CaPdPtGa2 (space group I-4m2, No. 119) by DFT (r2SCAN) → ρλ product along the least favorable axis 15.4 ×10⁻¹⁶ Ω m²
Y2Au3Al4Sn (space group P-4m2, No. 115) by DFT (r2SCAN) → ρλ product along the least favorable axis 33.3 ×10⁻¹⁶ Ω m²
Sc5BTe4 (space group I4/m) by DFT (r2SCAN) → ρλ product along the least favorable axis 89.2 ×10⁻¹⁶ Ω m²
Ta4NiSi (space group P4/mcc, No. 124) by DFT (r2SCAN) → ρλ product along the least favorable axis 27.2 ×10⁻¹⁶ Ω m²
Hf3ZrO (space group Cm, No. 8) by DFT (r2SCAN) → ρλ product along the least favorable axis 41.7 ×10⁻¹⁶ Ω m²
TaRu2Au (space group P4/mmm, No. 123) by DFT (r2SCAN) → ρλ product along the least favorable axis 14.4 ×10⁻¹⁶ Ω m²
Co3Rh (space group Pmm2) by DFT (r2SCAN) → ρλ product along the least favorable axis 10.7 ×10⁻¹⁶ Ω m², current spin polarization 45 %
Ta2Ni3Ir3 (space group Pmmm, No. 47) by DFT (r2SCAN) → ρλ product along the least favorable axis 21.6 ×10⁻¹⁶ Ω m²
Ag4Al5 (space group P-1, No. 2) by DFT (r2SCAN) → ρλ product along the least favorable axis 13.0 ×10⁻¹⁶ Ω m²
ordered BaPt2Sn1.5Ge0.5 (space group P-4m2, No. 115) by DFT (r2SCAN) → ρλ product along the least favorable axis 63.7 ×10⁻¹⁶ Ω m²
Ga2Al3O8 (space group C2/m, No. 12) by DFT (r2SCAN) → ρλ product along the least favorable axis 98.5 ×10⁻¹⁶ Ω m², current spin polarization -100 %
Hg2Tl6Te3 (space group P-1, No. 2) by r2SCAN+rVV10 → ρλ product along the least favorable axis 464 ×10⁻¹⁶ Ω m²